Computed values

compound; space group; method; remark; E_mix (ref. Mo3S5Te and Re3S5Te, both Cm) [meV atom⁻¹]
monoclinic ReMo2S5Te; Cm; optB86b-vdW; doubtful: it includes the strain energy of another functional's geometry; 7.457